Calculated properties

Q: What does DD-PBE0 give for N on O's site in amorphous In-Ga oxide (In:Ga = 1:2) (at an O site originally bonded to Ga at 1.87 Å, Ga at 1.88 Å, Ga at 2.04 Å) (remark: a learned potential made the glass; not checked against measurements, and a related check on crystals missed; a single hole may be bound too weakly; one site in one model)?
A: The transition level below conduction band (+1/0) is 1.26 eV, the transition level below conduction band (0/-1) is 1.28 eV, the transition level above valence band (+1/0) is 2.74 eV and the transition level above valence band (0/-1) is 2.72 eV.

Task: estimate the r2SCAN+rVV10//rev-vdW-DF2 result for cyclo[C(CHCH2)CHCHCHCHCH] adsorbed on Mo(110) (remark: the same calculation in rev-vdW-DF2 missed its lab check).
Answer: adsorption energy (negative if bound) -4.48 eV and formation energy (against CH4(g) and H2(g)) 5.65 eV

Q: What does r2SCAN+rVV10 on r2SCAN geometries give for an Mo atom inserted into amorphous Ta2O5 (in charge state 0, mean value across supercells) (remark: not checked against measurements; a learned potential made the glass; charge or spin leaves the guest in some cells; a saddle is unconfirmed; an electronic state is unsure)?
A: The barrier to migrate 10 Å from its lowest site is 2.09 eV.

Task: estimate the r2SCAN+rVV10 result for a Hf atom (in C6H20HfN3O3Zr; bonded to 2 O and 3 N) of the adsorbed product of the step Zr-O-H* + Hf(NMe2)4 → Zr-O-Hf(NMe2)3* + HNMe2 (earlier: ZrCl4 binds at O-H and loses Cl as HCl, then H2O replaces the grafted group's Cl with OH, releasing HCl (three times)) on SiO2(101) (α-cristobalite, single SiOH: 4.9 nm⁻²) (adsorption density 0.61 nm⁻²) (remark: the product may have lower forms).
Answer: shortest bond length Hf-O 2.02 Å, longest bond length Hf-O 2.31 Å, shortest bond length Hf-N 2.03 Å, longest bond length Hf-N 2.14 Å and height above the adsorbate-free surface's top heavy atom 2.7 Å

Q: What does r2SCAN+rVV10 give for an inhibitor layer of pyrrole (bound by pyrrole → C4H4N* + ½ H2) on bare Cu(111) (1.48 nm² cell) (remark: this method missed its lab check on layers' densities and losses; the full layer is unfavourable at 200 °C and 100 Pa)?
A: The saturation coverage (until sites run out or further molecules gain over 0.5 eV less than the first) is 4.0 molecules per nm².

Task: estimate the scalar-relativistic r2SCAN result for the Ne + Zr system (two neutral atoms in free space) (lowest electronic state found, interaction energy divided by the bare nuclear Coulomb repulsion) (remark: not checked against measurements; r2SCAN's free Zr atom has a configuration that isn't the lowest in CCSD(T)).
Answer: screening function (0.8 Å apart) 0.0225, screening function (0.9 Å apart) 0.0160, screening function (1 Å apart) 0.0116, screening function (1.1 Å apart) 0.00852, screening function (1.2 Å apart) 0.00622 and screening function (1.3 Å apart) 0.00448

Task: estimate the rev-vdW-DF2//r2SCAN+rVV10 result for the reaction HfCl4 → HfCl3* + Cl* on Ru(0001) at full monolayer H* coverage on fcc sites (1.01 nm² supercell) (remark: r2SCAN+rVV10 missed its lab check on barriers).
Answer: activation barrier (from the adsorbed state) 1.04 eV and transition-state energy (relative to the separated reactants) 0.64 eV

Task: estimate the r2SCAN+rVV10 result for BuSH adsorbed on amorphous HfO2 with 6.7 OH per nm² (associative (non-dissociative) adsorption at 0.84 nm⁻²) (remark: one small patch, and a learned potential made the glass).
Answer: shortest bond from adsorbate S to surface Hf 2.99 Å and largest change in S-C bond length on adsorption 0.011 Å

Task: estimate the ωB97X-D3(BJ) result for an intermediate formed when Nb(CH3O)5 undergoes gas-phase ligand exchange with Al(CH3)3 to yield Nb(CH3O)4(CH3) and Al(CH3O)(CH3)2 (singlet, both breaking and forming bonds present).
Answer: entropy at 298 K and 1 bar relative to the separated reactants -212.3 J/(mol K) and total Hirshfeld charge on the first reactant's atoms 0.17 e

Q: What does RPBE ΔSCF on r2SCAN+rVV10 geometries give for a Br atom (bonded to Si, and to Ni of the surface) of intact adsorbed SiBr4 on bare Pnma-NiSi(010) (shortest cell edge along b) (adsorption density 0.89 nm⁻²) (remark: its lab check passed, but had no case like this; the thin slab distorts; the surface is metastable, as it has a lower form; at best metastable, as a reacted form is lower)?
A: The core-level Br 3d5/2 binding energy (from the Fermi level, calibrated to one measured line) is 70.45 eV.

Task: estimate the r2SCAN result for a hafnium-on-aluminum substitution in scandium trialuminide [No. 221] (remark: not checked against measurements).
Answer: formation energy relative to that of Hf's most stable site (extreme Al-rich limit, where a native defect costs no energy) 3.65 eV, formation energy relative to that of Hf's most stable site (extreme Sc-rich limit, where a native defect costs no energy) 0.19 eV and formation energy relative to that of Hf's most stable site (chemical potentials midway between their two extremes) 1.92 eV

Task: estimate the r2SCAN+rVV10//rev-vdW-DF2 result for CH3CH2CH3(ads) on TiSi(210) (Si-term., b < c < a) (remark: the same calculation in rev-vdW-DF2 missed its lab check on binding energies).
Answer: harmonic free energy of adsorption at 10 Pa (200 °C) 0.65 eV, harmonic free energy of adsorption at 10 Pa (300 °C) 0.87 eV and harmonic free energy of adsorption at 10 Pa (400 °C) 1.09 eV

Task: estimate the PBE0-D3(BJ)/SMD//B3LYP-D4 result for the breaking of the Ge-O bond in a cluster model of GeO2, Ge(OH)F2-OGe(OH)3, by HF with H3O⁺ participation in the aqueous phase (3 additional explicit water molecules, 1 M preassociated etchant, associative pathway) (remark: this method missed its lab check).
Answer: Gibbs energy of the reactant complex relative to the separated reactants (25 °C) 20.5 kJ/mol, Gibbs energy of the first intermediate relative to the separated reactants (adduct, 25 °C) -5.2 kJ/mol, Gibbs energy of the second transition state relative to the separated reactants (Ge-O forms, 25 °C) 22.6 kJ/mol, Gibbs energy of the second intermediate relative to the separated reactants (adduct, 25 °C) -0.6 kJ/mol, Gibbs energy of the third intermediate relative to the separated reactants (adduct, 25 °C) -5.4 kJ/mol and Gibbs energy of the fourth transition state relative to the separated reactants (Ge-O breaks and H transfer, 25 °C) 18.8 kJ/mol

Task: estimate the BEEF-vdW on rev-vdW-DF2 geometries result for an ordered monolayer of the thiol C12H23F3S (R-SH → RS* + H*, R = 12,12,12-trifluorododecyl, H* on a surface anion) on bare m-WO3(001) surface (1.84 molecules/nm², 1 per cell) (remark: this kind of calculation missed its lab check; such changes were mostly too negative; protons moved, so the layer isn't quite the equation's product).
Answer: change in work function on coating (the step in the vacuum level, with no band bending) -1.05 eV

Q: What does rev-vdW-DF2 on r2SCAN+rVV10 geometries give for the reaction Si-O + HF → Si-F + H-O of one molecule with one Si-O bond in borosilicate glass (BSG) with 4 B atoms per 15 Si atoms (Si30B8O72 cell) (one bond selected for low product energy, r = 1.63 Å, CN(attacked Si) = 4 O, CN(leaving O) = 1 B + 1 Si, angle at the leaving atom 137°) (remark: not checked against measurements; the glass is a bond-switching model)?
A: The energy of the molecule beside the bond before it reacts (relative to the free gas and the empty glass) is -0.19 eV.

Task: estimate the r2SCAN result for the O-site N dopant in a-InGaZnO4 (site: O, original bonds: O–Ga 1.83 Å, O–Ga 1.85 Å, O–Zn 1.96 Å) (remark: a learned potential made the glass; not checked against measurements, and a related check on crystals missed; one site in one model).
Answer: transition level above valence band (+1/-1) 0.66 eV

Q: What does rev-vdW-DF2//r2SCAN+rVV10 give for the reaction Si-H* + TaCl5 → Si-TaCl4* + HCl (ligand exchange on a hydrogen-ended surface) on Si(100)-(2×1), with one H on each dimer atom (1.18 nm² cell) (remark: not checked against measurements)?
A: The activation barrier (from the adsorbed state) is 1.29 eV, the transition-state energy (relative to the separated reactants) is 0.51 eV, the reverse barrier (from the adsorbed products) is 0.18 eV and the overall barrier (largest rise from any state to a later one, desorption included) is 1.29 eV.

Task: estimate the B2GP-PLYP-D3(BJ)//ωB97X-D3(BJ) result for electron-impact ion-pair formation from gas-phase BBr2I giving BBr2⁺ and I⁻ (remark: not checked against measurements).
Answer: thermochemical threshold energy at 0 K 7.53 eV

Q: What does scalar-relativistic r2SCAN give for the Zn + I system (two neutral atoms in free space) (lowest-energy spin-unrestricted solution found)?
A: The net number of unpaired spins (0.3 Å apart) is 1, the net number of unpaired spins (0.35 Å apart) is 1, the net number of unpaired spins (0.4 Å apart) is 1, the net number of unpaired spins (0.45 Å apart) is 3, the net number of unpaired spins (0.5 Å apart) is 3 and the net number of unpaired spins (0.6 Å apart) is 1.

Q: What does PBEsol (partly with r2SCAN force constants) + T-matrix and Boltzmann transport give for a nickel-on-carbon substitution in 3C-silicon carbide [No. 216] (+2 charge state, Ni relaxes to an interstitial-like position next to the vacated site, phonon scattering by free carriers not included) (remark: the same calculation in r2SCAN missed its lab check on dopants that give free carriers; the defect's scattering is probably a little low; may not be converged in the phonon mesh; rough, as it's largely extrapolated to long waves; from a small supercell, whose images affect the defect strongly)?
A: The lattice thermal conductivity at 300 K (1e21 defects/cm³) is 56.4 W/(m K).

Q: What does PBEsol give for Cu self-diffusion along the coincidence interface of Cu(111) with N-terminated wurtzite AlN(000-1) (lattices matched 13:9 by surface cells, in-plane rotation 13.9°, AlN lattice strained to fit by -2.2% and -2.2%) (remark: the same calculation in r2SCAN missed its lab check; an idealized interface)?
A: The activation energy including any defect formation (along [-101]) is 0.44 eV, the activation energy including any defect formation (along [1-21]) is 0.44 eV and the activation energy in the easiest direction minus the bulk's is -1.63 eV.

Task: estimate the PBEsol ΔSCF on r2SCAN+rVV10 geometries result for a surface Ti atom (bonded to 5 N, and to Cl of the adsorbate; 0.1 Å below the adsorbate-free surface's top heavy atom; one of 3 alike) beside reacted SiCl4 (split into Cl3Si (on Ti) and Cl (on Ti)) on bare TiN(100) (coverage 0.86 per nm²) (remark: its lab check passed, but had no case like this; its calibration, in a metal, may not carry over; other products may be lower).
Answer: core-level Ti 2p3/2 binding energy (from the Fermi level, calibrated to one measured line) 454.95 eV

Q: What does r2SCAN+rVV10 give for wurtzite AlN with Be on 25% of the cation sites and Ge on 25% of the cation sites (stress-free, one quasi-random Al24Be12Ge12N48 cell, single domain) (remark: not checked against measurements)?
A: The elastic constant C11 is 392 GPa, the elastic constant C12 is 123 GPa, the elastic constant C13 is 94 GPa, the elastic constant C33 is 404 GPa and the elastic constant C44 is 118 GPa.

Q: What does HISS give for a regular Hf atom (as a self-trapping site) near the interface of amorphous HfO2 on amorphous SiO2 (1.7 Å into the amorphous HfO2 from interface 1, at a site bonded to 6 O) (remark: one site in one model; the glass itself may hold the carrier; the same calculation in HSE06 missed its lab check)?
A: The transition level above valence band of amorphous HfO2 (0/-1) is 5.77 eV and the transition level above valence band of amorphous HfO2 (-1/-2) is 6.31 eV.